At the PBEsol level, the band of the Si-O stretch of O bonded to Ga and Si (mixed with the Ga-O stretch of O bonded to Ga and Si; one mode per cell) at the reacting site after the step O-H* + SiMe3(NMe2) → O-SiMe3* + HNMe2 on a-InGaZnO4 surface at a coverage of 6.9 OH/nm² (1.2 nm² per periodic cell) (remark: not checked against measurements; one small patch, and a learned potential made the glass; the product may have lower forms) shows an IR band intensity per simulation cell (electric field along the surface normal) of 97 km/mol.